Calculated properties

single quintuple layer of AlInS3 in the α-In2Se3 type with S-Al-S-In-S atomic sheets from the bottom, polar structure (tetrahedral metal below), homogeneous reversal with the lattice fixed, starting from tetrahedral metal below and octahedral above, s is the all-atom path length; r2SCAN+rVV10 (remark: not checked against measurements); central-anion displacement above the metal mid-height at s = 0.34 Å: 0.23 Å; central-anion displacement above the metal mid-height at s = 0.68 Å: 0.20 Å; central-anion displacement above the metal mid-height at s = 1.13 Å: 0.15 Å; central-anion displacement above the metal mid-height at s = 1.48 Å: 0.09 Å; central-anion displacement above the metal mid-height at s = 1.85 Å: 0.01 Å; central-anion displacement above the metal mid-height at s = 2.25 Å: -0.08 Å
SiHCl3* → SiHCl2* + Cl* on Si-terminated NbSi2(10-12) with 13.7 Si/nm² preadsorbed, 1.53 nm² surface supercell; harmonic transition-state theory on RPBE//rev-vdW-DF2 (remark: the surface itself rearranges; the layer has a lower arrangement that the search missed); log10 k_b (s⁻¹ per site, unit coverages) at 300 °C: -7.2
wurtzite AlN alloyed with Mg and Hf at 16.7% and 16.7% of the cation sites, respectively, (0001)-oriented film at +1% epitaxial strain, biaxial, one Al32Mg8Hf8N48 special quasirandom structure, uniform switching through the hexagonal layered (h-BN-type) phase; r2SCAN+rVV10 (remark: this method missed its lab check; real films switch at far lower fields); intrinsic coercive field from the maximum slope of the switching path, forward: 19.8 MV/cm; intrinsic coercive field from max. dE/dP along the path, backward switching: 19.3 MV/cm
reaction Pt(MeCp)* + O* → Pt* + cyclo[C(CH3)(O)CHCHCHCH]* on Pt(111); harmonic transition-state theory on r2SCAN+rVV10//rev-vdW-DF2 (remark: the same calculation in rev-vdW-DF2 missed its lab check on barriers; the saddle is only one stage's, and another may be higher; the barrier may be too low, as DFT didn't follow the whole path; DFT didn't follow the whole path); log10 of the forward rate constant in s⁻¹ at 200 °C, per site at unit coverages: -3.9; log10 of the forward rate constant in s⁻¹ at 300 °C, per site at unit coverages: -1.3; log10 of the forward rate constant in s⁻¹ at 400 °C, per site at unit coverages: 0.5; log10 k_b (s⁻¹ per site, unit coverages) at 300 °C: 2.8
monoclinic HfO2 (P21/c), tin incorporated on the hafnium sublattice paired with an oxygen self-interstitial, charge +1, spin 1/2, about C1 symmetry, nucleus: O with 1 O at 1.37 Å and 2 Hf at 2.16 to 2.55 Å, part of the defect and with the most spin; PBEsol on HSE06 geometries; a_iso(¹⁷O): -23.1 MHz; axial component of the ¹⁷O hyperfine tensor, (A∥ − A_iso)/2: -82.5 MHz; N↑ − N↓ in the atom's Voronoi cell: 0.453 electrons
(101)-oriented alpha-cristobalite SiO2 with 4.9 Q3 Si-OH surface sites per nm², band of the Si-O stretch of OH bonded to Si (mixed with the bend of OH bonded to Si; motion of the slab's own bonds; the lower in wavenumber of 2 such; one mode per cell) at the reacting site after the step O-HfCl3* + H2O2 → O-HfCl2(OOH)* + HCl (earlier: HfCl4 binds at O-H and loses Cl as HCl), 1.6 nm² supercell; HSE06-D3(BJ) (remark: not checked against measurements; the product may have lower forms); absolute IR intensity A per cell (E-field perpendicular to the surface): 80 km/mol
Mn diffusion along the Σ17 (410)[001] symmetric tilt grain boundary in fcc Cu; GGA-PBEsol (remark: the same calculation in r2SCAN missed its lab check; may depend on the cell's width); diffusion barrier of the Mn interstitial or interstitialcy along [001]: 0.79 eV; diffusion barrier of the Mn interstitial or interstitialcy along [1-40]: 1.81 eV
bare molybdenum (110) substrate, band of the bend of CH bonded to two C and two Mo (mixed with the bend of CH bonded to two C and Mo; the 2nd highest in wavenumber of 5 such; 2 modes per cell) at the reacting site after the step C5H5* → C5H4* + H* (earlier: Cp is adsorbed alone), 1.1 nm² supercell; r2SCAN+rVV10 (remark: not checked against measurements; the product may have lower forms); absolute IR intensity A per cell (E-field perpendicular to the surface): 0.8 km/mol
a-GaZnO (Ga:Zn = 2:1), O atom (bonded to 3 Ga; 3.34 Å from the defect) at an O vacancy with one H 4.1 Å away (charge -1; as H on metal; the missing O was bonded to 2 Ga and 1 Zn; the metals nearest to the vacant site are Zn at 1.3 Å, Ga at 1.4 Å, Ga at 2.5 Å, Ga at 3.3 Å and Ga at 3.7 Å); HSE06 on r2SCAN geometries (remark: such values missed their lab check; a learned potential made the glass; metals trap two of the electrons; includes a lasting rearrangement of the glass); C_Q(¹⁷O): 6.06 MHz
reaction Hf(CH3O)(MeCp)2(CH3)* → Hf(CH3O)(MeCp)2* + CH3* on Hf/N-terminated HfN(100); harmonic transition-state theory on RPBE//rev-vdW-DF2 (remark: DFT didn't follow the whole path); log10 k_b (s⁻¹ per site, unit coverages) at 300 °C: 0.8; log10 of the reactive sticking probability at 300 °C: -18.8
the intermediate in the aqueous cleavage of the Si-N bond of Si(OH)3-NH2 (a cluster model of silicon nitride) by H3PO4, no further explicit waters, etchant at 1 mol/L, associative path; at this point: adduct; ωB97M-V/SMD//B3LYP-D4; Wiberg bond order (WBO) of the silicon–nitrogen bond to the leaving group: 0.44; IAO partial charge of the central Si: 1.87 e; IAO partial charge of the leaving nitrogen atom: -0.77 e
adsorbate-free Ir(111) surface, ordered monolayer of the carboxylic acid C12H22O2 (R-COOH → RCOO* + ½ H2, R = undec-10-enyl); rev-vdW-DF2 (remark: not checked against measurements; a thicker slab probably binds a little more strongly; a small difference, which magnifies errors); reaction energy ΔE_r per molecule inserted into the monolayer (from 3.93 to 4.49 molecules/nm², negative if downhill): -1.8 eV; reaction energy ΔE_r per molecule inserted into the monolayer (from 4.49 to 5.24 molecules/nm², negative if downhill): -1.2 eV
α-PdCl2(110), reaction Pd* + en(g) → Pd(en)* (en = ethylenediamine) at a top Pd atom (originally bonded to 4 Cl), 1.55 nm² cell; rev-vdW-DF2//r2SCAN+rVV10 (remark: not checked against measurements); reaction energy for uptake of the ligand: -1.50 eV
B1 MgO, lithium incorporated on the magnesium sublattice, charge 0, spin 1/2, about C4v symmetry, nucleus: Mg with 6 O at 2.06 to 2.14 Å, 2.14 Å from the atom with the most spin, mean of 4 alike; HSE (remark: HSE06, which gave the structure, may spread the hole too far; the isotropic part lacks core polarization); smallest-magnitude principal value of the ²⁵Mg hyperfine tensor: 1.84 MHz; principal value of A(²⁵Mg) with the second-largest magnitude: 2.39 MHz; principal value of A(²⁵Mg) with the greatest magnitude: 2.40 MHz
reaction AlH(hfac)* → AlH* + hfac* on Al/Cu-terminated θ-CuAl2(101), hfac: hexafluoroacetylacetonate; harmonic transition-state theory on RPBE//rev-vdW-DF2 (remark: the surface itself rearranges; the saddle has no imaginary mode on a rigid slab); log10 k_b (s⁻¹ per site, unit coverages) at 300 °C: 11.3
gaseous SbCl2(NHMe), name: dichloro(methylamido)antimony; binary-encounter-Bethe (BEB) theory on G0W0 levels//ωB97X-D3(BJ) (remark: not checked against measurements); total electron ionization cross section at 10 eV: 0.0318 Å²; total electron ionization cross section at 12 eV: 0.666 Å²; total electron ionization cross section at 15 eV: 2.92 Å²; total electron ionization cross section at 20 eV: 7.01 Å²; total electron ionization cross section at 30 eV: 12.4 Å²; total electron ionization cross section at 50 eV: 16.5 Å²
hexagonal La2O3 (P-3m1), antimony incorporated on the lanthanum sublattice, μ_tot(q = 0) = 0 μB, μ_tot(q = -1) = 1 μB; r²SCAN (remark: one charge is never the lowest (negative U); the host also self-traps holes; such barriers missed their lab check, and real ones can be far lower); classical hole trapping barrier from configuration-coordinate potential energy curves, defect charge -1 before capture: 0.99 eV
Co (P63/mmc), carbon in an interstitial position, ferromagnetic, CH4 and H2 partial pressures of 1 bar each, assuming no compound formation; RPBE (remark: this method missed its lab check on heats of solution); log₁₀ c_eq (dissolved C atoms per host atom, T = 100 °C): -19.3; log₁₀ c_eq (dissolved C atoms per host atom, T = 400 °C): -8.4; log₁₀ c_eq (dissolved C atoms per host atom, T = 800 °C): -3.2
monoclinic ZrO2 (P21/c), Ge on Zr's site next to Ge on Zr's site, in its lowest form at each charge; DD-r2SCAN (remark: not checked against measurements); trace of the relaxation volume tensor for q = +1, E_F at the VBM: -6.4 Å^3; relaxation volume at charge +1, Fermi level at the bottom of the conduction band: -6.1 Å^3
wurtzite ZnO (P63mc), ruthenium incorporated on the zinc sublattice, total magnetization (μB): 4 for q = +2, 5 for q = +1, metastable minimum for q = +2; r2SCAN + one-dimensional multiphonon theory with HSE06 coupling (remark: one vibration describes it poorly; from an extrapolated curve; other routes probably dominate; such values missed their lab check badly, and real capture can be far faster); direct multiphonon-emission cross section for conduction-band electron capture at 300 K, q = +2: 2.4e-17 cm²
tantalum carbide (Ta2C) (P-3m1), Sn impurity, rich limits from the elemental reference phases or the onset of spontaneous vacancy formation, neglecting secondary compound phases; optB86b-vdW on r2SCAN geometries (remark: not checked against measurements); equilibrium interstitial diffusion activation energy Q in the Ta-rich limit, measured from its lowest-energy site: 8.08 eV; equilibrium interstitial diffusion activation energy Q in the C-rich limit, measured from its lowest-energy site: 9.07 eV
reaction SiF* → F* + Si* on Si-terminated tetragonal WSi2(112) precovered with 4.8 Cl per nm², 1.24 nm² surface supercell; harmonic transition-state theory on RPBE//rev-vdW-DF2; log10 of the rate constant of the forward reaction in s⁻¹ at 200 °C: -4.0; log10 of the rate constant of the forward reaction in s⁻¹ at 300 °C: -1.1; log10 of the rate constant of the forward reaction in s⁻¹ at 400 °C: 0.9
rearranged form of bare β-Si3N4(0001), one impact of a neutral 5 eV O atom, incident along the normal, on a line that passes 1.78 Å from N 0.8 Å below the top and 0.46 Å from Si 1.9 Å below the top, slab at 0 K, depths below the host's highest atom, negative above it; r2SCAN molecular dynamics (remark: the total energy wasn't well conserved; one trajectory, not a mean); instantaneous slab kinetic energy (t = 54.7 fs): 1.90 eV; instantaneous slab kinetic energy (t = 68.2 fs): 2.67 eV; instantaneous slab kinetic energy (t = 82.1 fs): 2.78 eV; instantaneous slab kinetic energy (t = 103.3 fs): 3.23 eV; instantaneous slab kinetic energy (t = 165 fs): 2.62 eV; instantaneous slab kinetic energy (t = 207.1 fs): 1.92 eV
ZrN (Fm-3m), In migration by the interstitial mechanism; r²SCAN (remark: not checked against measurements); activation energy for migration in three dimensions: 2.76 eV; dissolution energy of In at the rate-limiting saddle point (reference: bulk indium): 14.96 eV; ΔE (true interstitial − most stable form, on a host atom's site): 2.17 eV; diffusion barrier between interstitial sites, excluding paths that rest on a host atom's site: 0.59 eV
single Ta adatom on the Rh(111) surface; r2SCAN+rVV10 (remark: this method missed its lab check on barriers; the slab's magnetism may be an artefact); adatom migration barrier for hopping in the most favourable direction: 0.417 eV
TaNI4* dissociation to TaNI3* + I* over ε-TaN(10-11) with N termination; harmonic transition-state theory on RPBE//rev-vdW-DF2; log10 k_b (s⁻¹ per site, unit coverages) at 300 °C: -1.1
Zn-site-doped ZnSe (F-43m) with 3.4×10²⁰ Na atoms per cm³ (1.56% of that sublattice), without spin-orbit coupling, periodic arrangement of neutral dopant atoms, undoped bulk r2SCAN cell dimensions; TASK on r2SCAN geometries (remark: the same calculation in HSE06 missed its lab check); calculated E_g(charged) − E_g(neutral) for the undoped host with as many holes in jellium: 0.012 eV; upward shift of the absorption onset energy (pristine host, same hole density, uniform neutralising background): 0.184 eV; optical mass of the pristine host at the same hole density with compensating jellium: 0.682 m_0; unscreened plasma frequency ħω_p (undoped host, same hole density, compensating jellium): 0.833 eV
wurtzite AlN (P63mc), Pt on Al's site, charge +2, spin 1/2, about Cs symmetry, nucleus: Al with 4 N at 1.85 to 1.94 Å, 2.97 Å from the atom with the most spin, mean of 2 alike; DD-PBE0 on HSE06 geometries; ²⁷Al nuclear quadrupole coupling constant (NQCC): 8.32 MHz; N↑ − N↓ in the atom's Voronoi cell: 0.000 electrons
Ru (P63/mmc), cleavage through a sheet of Te on Ru sites in the (0001) plane, 3.95 Te per nm² or 1 per 4 primitive cells of the plane, neutral cell, cut between atomic planes 2.13 Å apart; r²SCAN; cleavage stress σ at an opening of 2.2 Å (unrelaxed): 5.44 GPa
nickel silicide (NiSi) (Pnma), isolated 1.28 nm thick (100) slab, 20-atomic-layer slab, Si-terminated on both sides, unrelaxed spacing of 0.87 Å to the subsurface Ni layer, ordered O adlayer of 5.4 atoms/nm² on the top surface; r²SCAN; electronic density of states D(E_F) per atom of the conducting material: 0.295 states/(eV atom)
W (Im-3m), argon hopping between interstitial positions, at the highest-energy saddle point for 3D diffusion, Ar coordinated by 5 W; r²SCAN; lower vibrational energy ħω of Ar perpendicular to the migration path (host atoms fixed): 56 meV; higher Ar vibrational frequency ħω normal to the jump path in a rigid host lattice: 63 meV
V_O with 2 added F near the a-HfO2/a-In3GaZn2O8 interface, depth in a-In3GaZn2O8 = 0.5 Å, relative to interface 1; HSE (remark: one site in one model; a lower structure may be missing; not checked against measurements); E_bind (>0 if bound) with respect to 2 separate F_i at 5.4 Å inside a-In3GaZn2O8, E_F at the a-In3GaZn2O8 valence-band maximum: 4.96 eV; binding energy (positive if bound) relative to 2 separate atoms of interstitial F 5.4 Å into the amorphous In3GaZn2O8, Fermi level at mid-gap of amorphous In3GaZn2O8: 4.96 eV